First-principles data

crystal  case  theory  remark  result
antiparallel bilayer of CdI2-type PbCl2 in AbC CbA stacking  stacking listed bottom to top, anions in uppercase  rev-vdW-DF2  not checked against measurements  energy relative to AbC AcB stacking 89.75 meV per unit cell; interlayer spacing between the facing atomic planes 3.654 Å
a bilayer of ZrSSe (S-Zr-Se from the bottom) on ZrS2 midway between AbC AcB and AbC BaC stacking  sites lettered from the bottom, anions in capitals, strained to a common lattice  rev-vdW-DF2  not checked against measurements; sensitive to the choice of valence shells  energy relative to AbC AcB stacking 11.24 meV per unit cell; interlayer spacing between the facing atomic planes 3.070 Å
an antiparallel bilayer of MgBr2 on ZrSe2 in AbC BaC stacking  sites lettered from the bottom, anions in capitals, strained to a common lattice  DFT-LDA  not checked against measurements  energy relative to AbC AcB stacking 13.74 meV per unit cell; interlayer spacing between the facing atomic planes 3.124 Å; electrostatic potential step (vacuum above minus below) 94.9 mV; interlayer shear mode of rigid layers 12.0 cm-1; interlayer breathing mode of rigid layers 31.3 cm-1
PtSSe/ZrS2 heterobilayer, PtSSe top layer (Se-Pt-S from below) offset by 1/6 of the cell's long diagonal from AbC CbA stacking  lateral sites named A, B, C from below, anions in upper case, cations in lower case, layers strained to a common in-plane lattice, AbC AcB at 1/3  r2SCAN+rVV10  not checked against measurements  energy relative to AbC AcB stacking 48.09 meV per unit cell; interlayer spacing between the facing atomic planes 3.414 Å; electrostatic potential step (vacuum above minus below) -586.4 mV
ZrSSe (S-Zr-Se upward) on SnS2, AbC BaC stacked heterobilayer  stacking sequence read from the bottom up, capital letters denote anions, lattice-matched by strain  rev-vdW-DF2  not checked against measurements; sensitive to the choice of valence shells  energy relative to AbC AcB stacking -15.82 meV per unit cell; interlayer spacing between the facing atomic planes 2.927 Å
antiparallel bilayer of CdI2-type ZnCl2 in AbC CbA stacking  stacking listed bottom to top, anions in uppercase  optB86b-vdW  not checked against measurements  energy relative to AbC AcB stacking 50.06 meV per unit cell; interlayer spacing between the facing atomic planes 3.576 Å
antiparallel, AbC CbA-stacked bilayer with CdCl2 over ZrSe2  stacking sequence read from the bottom up, capital letters denote anions, lattice-matched by strain  rev-vdW-DF2  not checked against measurements; sensitive to the choice of valence shells  energy relative to AbC AcB stacking 64.15 meV per unit cell; interlayer spacing between the facing atomic planes 3.630 Å
bilayer 1T-MgBr2 with antiparallel AbC–CbA stacking order  stacking listed bottom to top, anions in uppercase  rev-vdW-DF2  not checked against measurements; sensitive to the choice of valence shells  energy relative to AbC AcB stacking 51.60 meV per unit cell; interlayer spacing between the facing atomic planes 3.825 Å
bilayer of SnSSe (Se-Sn-S from the bottom) on SnSSe (S-Sn-Se from the bottom) with its upper layer shifted 5/12 of the cell's long diagonal from AbC CbA stacking  sites lettered from the bottom, anions in capitals, AbC AcB is at 1/3  r2SCAN+rVV10  not checked against measurements  energy relative to AbC AcB stacking 9.67 meV per unit cell; interlayer spacing between the facing atomic planes 3.251 Å; electrostatic potential step (vacuum above minus below) 2.5 mV
a bilayer of BiTeI (Te-Bi-I from the bottom) in AbC BaC stacking  sites lettered from the bottom, anions in capitals  HSE06-D3(BJ) on r2SCAN+rVV10 geometries  not checked against measurements; sensitive to the layer spacing, which this method didn't relax  energy relative to AbC AcB stacking -5.64 meV per unit cell
antiparallel bilayer of CdCl2 on HfSe2 with its upper layer shifted 7/12 of the cell's long diagonal from AbC CbA stacking  lateral sites named A, B, C from below, anions in upper case, cations in lower case, layers strained to a common in-plane lattice, AbC AcB at 1/3  r2SCAN+rVV10  not checked against measurements  energy relative to AbC AcB stacking 13.60 meV per unit cell; interlayer spacing between the facing atomic planes 3.203 Å; electrostatic potential step (vacuum above minus below) 43.3 mV
AbC/CbA-stacked SnSSe over SnSe2 (Se, Sn and S planes from the bottom up)  stacking sequence read from the bottom up, capital letters denote anions, lattice-matched by strain  r2SCAN+rVV10  not checked against measurements  energy relative to AbC AcB stacking 84.35 meV per unit cell; interlayer spacing between the facing atomic planes 3.908 Å; electrostatic potential step (vacuum above minus below) -294.8 mV
SnSSe/ZrSe2 heterobilayer (SnSSe on top, ordered Se-Sn-S from the bottom) at the midpoint between the AbC AcB and AbC BaC stackings  stacking sequence read from the bottom up, capital letters denote anions, lattice-matched by strain  HSE06-D3(BJ) on r2SCAN+rVV10 geometries  not checked against measurements; sensitive to the layer spacing, which this method didn't relax  energy relative to AbC AcB stacking 35.79 meV per unit cell
antiparallel, AbC CbA-stacked bilayer with CdCl2 over SnSe2  stacking sequence read from the bottom up, capital letters denote anions, lattice-matched by strain  DFT-LDA  not checked against measurements  energy relative to AbC AcB stacking 53.35 meV per unit cell; interlayer spacing between the facing atomic planes 3.655 Å; electrostatic potential step (vacuum above minus below) 49.2 mV
bilayer of HfSSe (S-Hf-Se from the bottom) midway between AbC AcB and AbC BaC stacking  stacking listed bottom to top, anions in uppercase  r2SCAN+rVV10  not checked against measurements  energy relative to AbC AcB stacking 10.87 meV per unit cell; interlayer spacing between the facing atomic planes 3.240 Å; electrostatic potential step (vacuum above minus below) -95.9 mV